DFT (PBEsol) gives Al3In3AsN4Sb [Cm] (remark: doubtful: the cell and its end members may not have kept one structure) a mixing enthalpy with respect to Cm In3Al3As5Sb and Cm In3Al3N5Sb of 60.10 meV atom⁻¹.